DFT-HSE06 gives tetragonal Rh2AgZn3 [#123] an elastic stiffness coefficient c33 of 199.0 GPa, an elastic stiffness coefficient c44 of 71.24 GPa, a polycrystalline Poisson's ratio ν (Hill average) of 0.299, a longitudinal sound velocity v_l (polycrystalline) of 4.728 km/s, a transverse sound velocity v_t of the polycrystalline aggregate of 2.531 km/s and a θ_D from elastic constants of 347.3 K.

DFT-PBEsol predicts that trigonal InAl2PAs2 [#156] has an elastic stiffness coefficient c33 of 136.1 GPa, an elastic stiffness coefficient c44 of 30.93 GPa, a polycrystalline Poisson's ratio ν (Hill average) of 0.282, an empirically predicted hardness H_V of 5.384 GPa, a longitudinal sound velocity v_l (polycrystalline) of 5.361 km/s and a transverse sound velocity v_t of the polycrystalline aggregate of 2.955 km/s.

DFT-PBEsol gives Z phase (TaCrN) an elastic stiffness coefficient c33 of 552.9 GPa, an elastic stiffness coefficient c44 of 137.5 GPa, a polycrystalline Poisson's ratio ν (Hill average) of 0.258, a longitudinal sound velocity v_l (polycrystalline) of 6.754 km/s, a transverse sound velocity v_t of the polycrystalline aggregate of 3.859 km/s and a θ_D from elastic constants of 576.4 K.

DFT-PBEsol gives tetragonal Mo4Ru3Al [#123] an elastic stiffness coefficient c33 of 340.3 GPa, an elastic stiffness coefficient c44 of 160.2 GPa, a polycrystalline Poisson's ratio ν (Hill average) of 0.291, a longitudinal sound velocity v_l (polycrystalline) of 6.420 km/s, a transverse sound velocity v_t of the polycrystalline aggregate of 3.482 km/s and a θ_D from elastic constants of 474.6 K.

DFT-PBEsol gives hexagonal ordered In1.5Al0.5O3 [#187] an elastic stiffness coefficient c33 of 256.5 GPa, an elastic stiffness coefficient c44 of 72.75 GPa, a polycrystalline Poisson's ratio ν (Hill average) of 0.341, a longitudinal sound velocity v_l (polycrystalline) of 6.357 km/s, a transverse sound velocity v_t of the polycrystalline aggregate of 3.125 km/s and a θ_D from elastic constants of 454.3 K.

rVV10 gives rhombohedral Te2As2S [#166] an elastic stiffness coefficient c33 of 42.51 GPa, an elastic stiffness coefficient c44 of 17.36 GPa and a polycrystalline Poisson's ratio ν (Hill average) of 0.251.

DFT-PBEsol predicts that rhombohedral RbK2LaI6 [#146] has an elastic stiffness coefficient c33 of 9.64 GPa, an elastic stiffness coefficient c44 of 3.33 GPa, a polycrystalline Poisson's ratio ν (Hill average) of 0.377, a longitudinal sound velocity v_l (polycrystalline) of 1.880 km/s, a transverse sound velocity v_t of the polycrystalline aggregate of 0.834 km/s and a θ_D from elastic constants of 76.33 K.

DFT-HSE06 gives tetragonal YRu2Ga2C [#123] an elastic stiffness coefficient c33 of 256.7 GPa, an elastic stiffness coefficient c44 of 73.01 GPa, a polycrystalline Poisson's ratio ν (Hill average) of 0.255, a longitudinal sound velocity v_l (polycrystalline) of 6.230 km/s, a transverse sound velocity v_t of the polycrystalline aggregate of 3.571 km/s and a θ_D from elastic constants of 477.4 K.

DFT-PBEsol predicts that HfPtGa [P63/mmc] has an elastic stiffness coefficient c33 of 195.1 GPa, an elastic stiffness coefficient c44 of 45.92 GPa, a polycrystalline Poisson's ratio ν (Hill average) of 0.337, a longitudinal sound velocity v_l (polycrystalline) of 4.165 km/s, a transverse sound velocity v_t of the polycrystalline aggregate of 2.066 km/s and a θ_D from elastic constants of 271.1 K.

DFT-PBEsol predicts that trigonal Y3Sb2Te [#164] has an elastic stiffness coefficient c33 of 94.91 GPa, an elastic stiffness coefficient c44 of 56.97 GPa, a polycrystalline Poisson's ratio ν (Hill average) of 0.256, a longitudinal sound velocity v_l (polycrystalline) of 4.328 km/s, a transverse sound velocity v_t of the polycrystalline aggregate of 2.479 km/s and a θ_D from elastic constants of 268.3 K.

rVV10 gives trigonal HfWSe2Te2 [#156] an elastic stiffness coefficient c33 of 49.39 GPa, an elastic stiffness coefficient c44 of 9.11 GPa and a polycrystalline Poisson's ratio ν (Hill average) of 0.333.

DFT-PBEsol gives Sr2ScAg3 [P4/mmm] an elastic stiffness coefficient c33 of 77.03 GPa, an elastic stiffness coefficient c44 of 22.95 GPa, a Drude ħω_p (rms average over x, y and z) of 4.214 eV, an unscreened plasma energy in the basal plane of 4.545 eV, a bare c-axis plasma frequency ω_p,c of 3.458 eV and a ⟨ρλ⟩ (orientational average) of 13.24 10⁻¹⁶ Ω m².

DFT-r2SCAN gives trigonal SnSiC [#164] an elastic stiffness coefficient c33 of 248.8 GPa, an elastic stiffness coefficient c44 of 44.31 GPa, a polycrystalline Poisson's ratio ν (Hill average) of 0.236, a longitudinal sound velocity v_l (polycrystalline) of 6.161 km/s, a transverse sound velocity v_t of the polycrystalline aggregate of 3.622 km/s and a θ_D from elastic constants of 457.2 K.

DFT-PBEsol gives tetragonal NbNi2Si3 [#115] an elastic stiffness coefficient c33 of 271.8 GPa, an elastic stiffness coefficient c44 of 55.05 GPa, a polycrystalline Poisson's ratio ν (Hill average) of 0.324, a longitudinal sound velocity v_l (polycrystalline) of 6.589 km/s, a transverse sound velocity v_t of the polycrystalline aggregate of 3.360 km/s and a θ_D from elastic constants of 464.4 K.

DFT-PBEsol predicts that rhombohedral Ta2W4Mo [#166] has an elastic stiffness coefficient c33 of 416.7 GPa, an elastic stiffness coefficient c44 of 137.4 GPa, a polycrystalline Poisson's ratio ν (Hill average) of 0.306, a longitudinal sound velocity v_l (polycrystalline) of 5.074 km/s, a transverse sound velocity v_t of the polycrystalline aggregate of 2.680 km/s and a θ_D from elastic constants of 353.3 K.

DFT-PBEsol predicts that trigonal WNbAl10 [#149] has an elastic stiffness coefficient c33 of 262.6 GPa, an elastic stiffness coefficient c44 of 97.85 GPa, a polycrystalline Poisson's ratio ν (Hill average) of 0.204, a longitudinal sound velocity v_l (polycrystalline) of 7.075 km/s, a transverse sound velocity v_t of the polycrystalline aggregate of 4.316 km/s and a θ_D from elastic constants of 568.4 K.